Calculated properties

* amorphous Si3N4 with 4.3 NH2 and 4.3 NH per nm², etch step (*N)3Si(OH) + H2O(g) + H2O(g) → (*N)2Si(OH)2 + *NH + H2O(g) (H2O breaking the Si-N back bond, with a second H2O as the proton's relay), at the Si that starts bonded to O at 1.65, N at 1.73, N at 1.78 and N at 1.79 Å, whose 1.78 Å bond breaks, 1.16 nm² cell: r²SCAN+rVV10 (remark: its edge-sharing tetrahedra may be unusually reactive; one patch of a glass that a learned potential made; one site of one small amorphous model; the surface is metastable, as it has a lower form) ZPE(separated products) − ZPE(separated reactants) 0.16 eV
* H-terminated Ge(111) (one H per surface Ge atom), etch step (*Ge)SiH2F → *GeH + SiHF(g) (SiHF leaving), periodic slab with a lateral area of 1.25 nm²: r²SCAN+rVV10 zero-point energy change of reaction, to the separated products -0.13 eV
* MgF2(110), ligand transfer F* + GaCl3 → Cl* + GaFCl2, which hands Cl to a top Mg atom (originally bonded to 5 F), 1.58 nm² cell: r²SCAN+rVV10 (remark: the ligand ends on another atom) ΔE_ZPE for the reaction, from isolated reactants to isolated products -0.01 eV
* (10-10)-oriented AlN surface, otherwise free of adsorbates, reaction Al(CH3)2* + H* → AlCH3* + CH4(g) (elimination from an adsorbed fragment; the group's CH3 leaves with the other site's H) at two bonded surface atoms (Al-H and N-Al(CH3)2), periodic cell with a 1.23 nm² cross section: r²SCAN+rVV10 (remark: the surface rearranged as it relaxed) zero-point correction to ΔE_rxn to the separated products 0.03 eV
* clean GaAs(111)B-2×2, reaction Sb(CH3)3(g) → Sb(CH3)2* + CH3* (dissociative adsorption) at two atoms of one trimer (bare As and bare As), 1.66 nm² cell: r²SCAN+rVV10 (remark: other bonds change too) ZPE correction to the reaction energy, separated reactants → product 0.05 eV
* rutile SnO2(110) fluorinated to a coverage of 9.3 F atoms/nm², ligand transfer F* + Hhfac → hfac* + HF, which hands hfac to a top Sn atom (originally bonded to 5 O and 1 F), lateral cell area of 1.29 nm²: r²SCAN+rVV10 (remark: its electronic state is in doubt; sensitive to the slab's thickness) ΔE_ZPE for the reaction, from isolated reactants to isolated products -0.13 eV
* compacted amorphous SiO2, reaction Si-O + NH3 → Si-NH2 + H-O of one molecule with one Si-O bond, site selected as typical, Si–O distance 1.61 Å, first shell of 4 O for the attacked Si and 2 Si for the leaving O, Si–O–Si = 148°: r²SCAN+rVV10 (remark: the glass is a bond-switching model; other bonds change too) zero-point contribution to the energy of reaction (referenced to the isolated molecule and pristine glass) 0.14 eV